Q: What does DFT-PBEsol give for trigonal MgCdHg2Se4 [P3m1]?
A: The Voigt–Reuss–Hill shear modulus is 13.91 GPa, the E_VRH is 38.20 GPa, the elastic modulus C11 is 70.34 GPa, the elastic modulus C12 is 44.28 GPa, the elastic modulus C13 is 35.98 GPa and the elastic modulus C33 is 77.36 GPa.

Q: What does DFT-HSE06 give for ZnAgIn2Al6 [Amm2]?
A: The formation energy per atom is 0.08 eV per atom.

Q: What does MS2 give for tetragonal WZnAl2 [I-4m2]?
A: The calculated E_g is 0.00 eV.

Q: What does DFT-HSE06 give for WRuCoPt [Pmmm]?
A: The cell volume per atom is 13.9 Å³/atom.

Task: estimate the SevenNet-0 (machine-learned potential) result for Ba2La2O2Se2S [C2/m].
Answer: aggregate shear-wave velocity V_S 1.832 km/s and Debye characteristic temperature from elastic data 201.2 K

Task: estimate the DFT-PBEsol result for tetragonal PtNi2Co3 [P4/mmm] (at the lattice parameters of PtNi2Al3).
Answer: min. optical phonon freq. at Γ (imag. as negative) 79.89 cm-1

Q: What does DFT (LDA) give for monoclinic Cd3BiI3 [Pm]?
A: The calculated E_g is 0.16 eV.

Task: estimate the DFT-PBEsol result for Mn2P [I4/mcm] (+1.2% shear strain between [001] and [110]) (remark: without LO-TO splitting).
Answer: top zone-centre optical mode 513 cm-1

Task: estimate the DFT-PBEsol result for tetragonal AlBAs2 [P-4m2] ((100) biaxial strain, ε = -1%).
Answer: E_strained − E_unstrained 2.564 meV/atom and mean biaxial stress (tension positive) -2.291 GPa

Q: What does r2SCAN+rVV10 give for FeCo2Pb [Fm-3m] (on the lattice of FeCo2Ge)?
A: The magnetic moment per atom is 1.47 μB per atom.

Task: estimate the DFT (LDA) result for monoclinic Sr2SnF8 [C2/m].
Answer: cell volume per atom 14.8 Å³/atom

Q: What does r2SCAN-L give for orthorhombic HfMo2N [Cmmm] (at the lattice parameters of HfTi2N)?
A: The density of electronic states g(E) within roughly 0.2 eV on either side of the Fermi level is 0.806 states/eV per atom and the Fermi velocity averaged over the Fermi surface is 3.222 10⁵ m/s.

Q: What does DFT-PBEsol give for orthorhombic Mo2CoPt5 [Amm2]?
A: The mixing energy relative to MoCo3 and MoPt3 in the P63/mmc structure is 22.10 meV/atom, the Poisson's ratio from the Hill-averaged bulk and shear moduli is 0.335, the polycrystalline longitudinal elastic wave velocity v_l is 4.943 km/s, the aggregate shear-wave velocity V_S is 2.466 km/s and the Debye characteristic temperature from elastic data is 338.1 K.

Task: estimate the DFT-PBEsol result for orthorhombic BaGeF4 [Amm2].
Answer: cell volume per atom 17.8 Å³/atom

Q: What does DFT (LDA) give for monoclinic AlIn3P3Sb [Pm] (+2.4% [100] uniaxial strain)?
A: The E_strained − E_unstrained is 2.780 meV/atom and the uniaxial stress σ (positive in tension) is 1.490 GPa.

Task: estimate the DFT-PBEsol result for cubic ScPdAgZn [F-43m].
Answer: min. optical phonon freq. at Γ (imag. as negative) 98.32 cm-1